Simulation summary

Task: estimate the r²SCAN result for Sr2Ir2InSi in #99.
Answer: shortest Ir–Si distance 2.40 Å, shortest Ir–In distance 2.72 Å, shortest Sr–Ir distance 3.16 Å and shortest Sr–In distance 3.21 Å

Task: estimate the r2SCAN+rVV10 result for PdGeTeS2 in #12.
Answer: shear elastic modulus 11.2 GPa, elastic modulus (E) 29.5 GPa, Poisson's ratio 0.32, mass density 5.08 g/cm³, bulk modulus 23.0 GPa and universal anisotropy index A^U 7.4

Task: estimate the r²SCAN result for La8CoAu2 in C2/m.
Answer: formation energy from the elements -0.32 eV per atom

Task: estimate the r2SCAN+U shifted to the HSE06 gap result for Sr3FeRhO6 in #167.
Answer: index of refraction at 589 nm for light polarized perpendicular to the c-axis 2.11 and refractive index for 589 nm light polarised parallel to the c-axis 2.47

Task: estimate the r²SCAN result for BaSr2Ga2Ge2 in Immm.
Answer: 4s orbital population per Ge atom (occupied states) 1.5, barycentre of the filled part of the Ge 4s band referenced to the Fermi energy -8.15 eV, 4p orbital population per Ge atom (occupied states) 3.7 and barycentre of the filled part of the Ge 4p band referenced to the Fermi energy -1.87 eV

Task: estimate the r²SCAN result for Mg2SnN in #166.
Answer: formation energy from the elements -0.57 eV per atom

Task: estimate the r²SCAN result for G-phase Sc6Co16Si7.
Answer: shortest Co–Si distance 2.32 Å and shortest Sc–Co distance 2.68 Å

Q: What does r²SCAN give for Nb2Co2Ga in #127?
A: The 4p orbital population per Ga atom (occupied states) is 2.4 and the barycentre of the filled part of the Ga 4p band referenced to the Fermi energy is -3.40 eV.

Q: What does r²SCAN give for Li3CoH6 in C2/m?
A: The electron density-of-states effective mass is 2.2 m_0, the electron effective density of states (Nc) at 300 K is 8.1e+19 cm^-3, the energy of the next conduction band above the lowest one is 1.91 eV, the hole eff. mass is 27 m_0 and the VB1–VB2 splitting is 0.00 eV.

Task: estimate the r2SCAN+rVV10 result for phosphorus tetroxide in #15.
Answer: hole eff. mass (2° from c) 0.79 m_0, effective mass of holes in the b direction 5.6 m_0 and effective mass of holes at 2° to the bc-plane normal 29 m_0

Task: estimate the r2SCAN + SOC result for LaAc(BO3)2 in #15.
Answer: valence-band spin splitting 0.00 meV, spin-splitting coefficient α_VB 0.00 eV Å, conduction-band spin splitting 0.00 meV and SOC-induced spin-splitting parameter α (conduction band) 0.00 eV Å

Task: estimate the r²SCAN result for ScZr2C2 in Immm.
Answer: intraband plasma frequency 3.30 eV, √⟨v_F²⟩ 3.94 ×10⁵ m/s, ρ_0λ product 19.0 ×10⁻¹⁶ Ω m², smallest intraband plasma frequency 3.08 eV, ħω_p (max) 3.51 eV and ρ × λ (best axis) 17.7 ×10⁻¹⁶ Ω m²

Task: estimate the r²SCAN result for Ti2Ta3Nb2 in C2/m.
Answer: elastic tensor component C46 6.0 GPa

Q: What does r²SCAN give for RbAgHfF6 in #163?
A: The main component V_zz of the EFG tensor at Rb is 0.21 ×10²¹ V/m², the asymmetry parameter η of the Rb EFG tensor is 0.00, the absolute value of the nuclear quadrupole coupling constant of rubidium is 0.665 MHz, the highest NQR transition frequency for Rb is 0.332 MHz, the main component V_zz of the EFG tensor at Ag is 3.64 ×10²¹ V/m² and the asymmetry parameter η of the Ag EFG tensor is 0.00.

Q: What does r2SCAN+rVV10 give for K2TlRhCl6 in #148?
A: The volume per atom is 27.6 A^3/atom.

Q: What does r2SCAN+rVV10 give for NbNi2Te3 in P21/m?
A: The imaginary part of the dielectric constant due to interband transitions at 0.5 eV is 23, the imaginary part of the dielectric constant due to interband transitions at 0.75 eV is 13, the imaginary part of the dielectric constant due to interband transitions at 1 eV is 11, the imaginary part of the dielectric constant due to interband transitions at 1.25 eV is 12, the imaginary part of the dielectric constant due to interband transitions at 1.5 eV is 14 and the imaginary part of the dielectric constant due to interband transitions at 2 eV is 15.

Q: What does r2SCAN shifted to the HSE06 gap give for Li2MgRuO4 in #10?
A: The computed absorption onset energy minus bandgap is 0.78 eV, the threshold energy for direct absorption of 10 per micrometer is 3.32 eV, the direct contribution to the absorption coefficient at 589 nm is 0.00 per μm and the ideal PCE at 0.5 μm absorber thickness (direct transitions only) is 8.5 %.

Q: What does r2SCAN+rVV10 give for C10H8CoN8O2 in #2?
A: The energy above hull (E_hull) is 370 meV per atom, the cohesive energy (E_coh) is 4.95 eV per atom and the mass density is 1.89 g/cm³.

Q: What does r2SCAN+rVV10 give for Sb8Se9 in #166?
A: The 5s orbital population per Sb atom (occupied states) is 1.9, the barycentre of the filled part of the Sb 5s band referenced to the Fermi energy is -8.94 eV, the 5p orbital population per Sb atom (occupied states) is 2.6, the 4p orbital population per Se atom (occupied states) is 4.4 and the barycentre of the filled part of the Se 4p band referenced to the Fermi energy is -3.39 eV.

Q: What does r²SCAN give for Cu3(TeO3)Cl3 in #2?
A: The pressure derivative of the band gap is 35.4 meV/GPa, the computed derivative of the band gap with respect to ln V is -1.12 eV, the computed slope of the minimum direct gap vs. ln(V/V_0) is -1.09 eV, the normalized volume derivative of the magnetic moment, (V/M)(dM/dV) is 0.07 and the bulk modulus is 31.7 GPa.

Task: estimate the r2SCAN+U+rVV10 result for Cs3CrCl7 in #14.
Answer: shortest Cr–Cl distance 2.29 Å and shortest Cs–Cl distance 3.46 Å

Task: estimate the r²SCAN result for NbV3Mo6 in #2.
Answer: mean Nb Bader volume 15.4 Å³, mean V Bader volume 11.5 Å³ and mean Mo Bader volume 16.8 Å³

Q: What does r²SCAN give for Ca2Rh5B2Bi in #127?
A: The mean Ca Bader volume is 11.7 Å³, the mean Rh Bader volume is 18.1 Å³, the mean B Bader volume is 8.1 Å³ and the mean Bi Bader volume is 21.4 Å³.

Q: What does HSE06 give for Mg2SnTa2O8 in #15?
A: The computed E_g^dir is 4.12 eV, the computed band-gap energy (incl. SOC) is 3.91 eV and the computed SOC-corrected minimum direct gap is 4.02 eV.